First-principles data

- hexagonal NiY2As2(11-20) [P6_3/mmc], 4.0 Å film: HSE03 valence band maximum below the vacuum level 4.40 eV
- monoclinic ordered Mg0.5Hg0.5S(010) [Cm], 3.8 Å film: HSE06 valence band maximum below the vacuum level 6.54 eV
- trigonal SnLiRbCl6(11-20) [P312], 13.0 Å film: HSE12 valence band maximum below the vacuum level 7.73 eV
- trigonal Cd6S2Se3Te(10-10) [P31m], 12.9 Å film: TM valence band maximum below the vacuum level 5.75 eV
- Na3NbSe4 [I-43m], (001) surface, 18.4 Å film: HSE06 valence band maximum below the vacuum level 6.26 eV
- tetragonal TlNa2PO4(100) [I-42m], 5.6 Å film: HSE06 valence band maximum below the vacuum level 6.36 eV
- MgY2CoO6 [R-3], (11-20) surface, 5.4 Å film: r2SCAN valence band maximum below the vacuum level 6.06 eV
- GaSF, sheet: WC (remark: doubtful) valence band maximum below the vacuum level 7.13 eV
- Sn2CdO2Br2, O-site N (N_O) in a sheet, 10% N: HSE06 valence band maximum below the vacuum level 6.26 eV
- trigonal CoAgRb2Cl6(10-10) [P-3m1], 11.8 Å film: TM valence band maximum below the vacuum level 4.98 eV
- tetragonal thallium periodate (TlIO4) [I4_1/a], (001) face, 12.6 Å film: r2SCAN valence band maximum below the vacuum level 7.56 eV
- ZnSrAsF, slab cut parallel to the (100) plane, about 8 Å thick: AM05 valence band maximum below the vacuum level 3.34 eV
- trigonal ordered Ga0.5Al0.5P0.75As0.25(11-20) [P3m1], 9.7 Å film: HISS+SOC valence band maximum below the vacuum level 6.20 eV
- orthorhombic ordered In0.8Ga0.2P0.8Sb0.2(100) [Imm2], 8.4 Å film: LDA valence band maximum below the vacuum level 4.76 eV
- rhombohedral uranyl fluoride (UO2F2) [R-3m], free-standing 2D crystal, 2 layers: rVV10 valence band maximum below the vacuum level 9.05 eV
- WSb2S [C2/m], (110) surface, 12.5 Å film: r2SCAN+SOC valence band maximum below the vacuum level 4.61 eV
- scheelite-type LuVO4 [I41/a], (101) surface, 13.5 Å film: WC valence band maximum below the vacuum level 5.94 eV
- Tl2HfSe3 [P21/m], (010) surface, 4.0 Å film: BLYP valence band maximum below the vacuum level 5.25 eV
- monoclinic ordered WS1.5Se0.5 [Cm], free-standing 2D crystal, 2 layers: HSE06@PBE (remark: doubtful) valence band maximum below the vacuum level 5.80 eV
- HgZn2Te3 [Imm2], (010) surface, 6.6 Å film: PBEsol valence band maximum below the vacuum level 4.98 eV
- tetragonal ordered Ga0.2Al0.8N(110) [I4/m], 9.1 Å film: HSE06 valence band maximum below the vacuum level 5.51 eV
- tetragonal ordered In0.8Ga0.2As0.8Sb0.2(100) [I-4m2], 6.5 Å film: HSE06 valence band maximum below the vacuum level 4.91 eV
- CsKS [P4/nmm], (100) surface, 7.6 Å film: LDA valence band maximum below the vacuum level 3.10 eV
- Al2PSb [R3m], (11-20) surface, 6.2 Å film: LDA valence band maximum below the vacuum level 5.28 eV